Calculated properties

Hf2Pt2AlSb (space group I-42d) by PET-OMAD-S (machine-learned potential) => lowest optical phonon at the zone centre (negative if imaginary) 94.49 cm⁻¹, mean lattice thermal conductivity at 300 K 13.52 W/(m K), lattice thermal conductivity across the c axis at 300 K 14.13 W/(m K), lattice thermal conductivity along the c axis at 300 K 12.29 W/(m K), mean lattice thermal conductivity at 300 K with a single isotope of each element 13.63 W/(m K)
mercury magnesium selenide (HgMgSe2) (space group Pmc21), +3.6% biaxial strain in the (001) plane by r2SCAN => lowest optical phonon at the zone centre (negative if imaginary) 21.98 cm⁻¹
ZrGeO4 (zirconium germanate) (space group I41/amd) by PET-MAD-S 1.6 (machine-learned potential) => shear modulus (Hill average) 88.74 GPa, Young's modulus (Hill average) 232.9 GPa, elastic constant C11 360.9 GPa, elastic constant C12 79.50 GPa, elastic constant C13 141.0 GPa, elastic constant C33 442.2 GPa
lanthanum copper silicide (La2CuSi) (space group Pmmm), on the lattice of La2AgSi by r2SCAN => density of states within about 0.2 eV of the Fermi level 0.698 states/eV per atom, mean Fermi velocity 3.499 10⁵ m/s, Drude plasma energy (mean over directions) 3.485 eV, resistivity times mean free path, ρλ (mean over directions) 21.35 10⁻¹⁶ Ω m²